Calculated properties

harmonic transition-state theory on optB88-vdW//rev-vdW-DF2 gives the reaction SiClN(C(CH3)(NCH(CH3)2))(CH(CH3)2)* → iPr-amd* + SiCl* on Ni/Si-terminated NiSi(010) (axes b < a < c) (iPr-amd: N,N'-diisopropylacetamidinate) (remark: the same calculation in rev-vdW-DF2 missed its lab check on barriers; the surface itself rearranges) a log10 k_f(200 °C) in s⁻¹ of 9.0, a log10 k_f(300 °C) in s⁻¹ of 9.7, a log10 k_f(400 °C) in s⁻¹ of 10.2 and a 300 °C reverse rate constant per site at unit coverages, log10(k/s⁻¹) of 2.7.

harmonic transition-state theory on optB88-vdW//rev-vdW-DF2 gives the reaction CHCHCHCHC* → CHCHC* + C2H2* on Si/Ti-terminated C54-TiSi2(131) (axes a < b < c) (remark: the same calculation in rev-vdW-DF2 missed its lab check on barriers; the barrier may be too low, as DFT didn't follow the whole path) a log10 k_f(200 °C) in s⁻¹ of 1.1, a log10 k_f(300 °C) in s⁻¹ of 3.2, a log10 k_f(400 °C) in s⁻¹ of 4.7 and a 300 °C reverse rate constant per site at unit coverages, log10(k/s⁻¹) of 1.8.

harmonic transition-state theory on RPBE//rev-vdW-DF2 gives the reaction MoF2* + H* → MoF* + HF* on Si-terminated Mo5Si3(110) (remark: the saddle is only one stage's, and another may be higher; DFT didn't follow the whole path) a lg(k_f/s⁻¹) at 200 °C, site-normalised, unit coverages of 2.0, a lg(k_f/s⁻¹) at 300 °C, site-normalised, unit coverages of 4.0, a lg(k_f/s⁻¹) at 400 °C, site-normalised, unit coverages of 5.4 and a 300 °C reverse rate constant per site at unit coverages, log10(k/s⁻¹) of 8.6.

harmonic transition-state theory on r2SCAN+rVV10//rev-vdW-DF2 gives the reaction AlH3(N(CH3)3)* → AlH3* + N(CH3)3* on Al-terminated Ni2Al3(10-11) (remark: the same calculation in rev-vdW-DF2 missed its lab check on barriers; the barrier may be too low, as DFT didn't follow the whole path) a log10 k_f(200 °C) in s⁻¹ of 1.8, a log10 k_f(300 °C) in s⁻¹ of 3.9, a log10 k_f(400 °C) in s⁻¹ of 5.4, a 300 °C reverse rate constant per site at unit coverages, log10(k/s⁻¹) of 4.6 and a log10 of the fraction of gas-phase collisions with the surface that lead to reaction at 300 °C of 0.0.